DFT results

Compound & Symmetry & Functional & Principal component of the electric field gradient at the mercury site [×10²¹ V/m²] & Hg-site field-gradient asymmetry parameter & Hg quadrupolar coupling constant C$_{Q}$ (absolute value) [MHz] & Highest ν$_{NQR}$(Hg) [MHz] \\
\hline
Hg2Zn2OF6 & Fd-3m & DFT-r2SCAN & -27.5 & 0.00 & 258 & 129 \\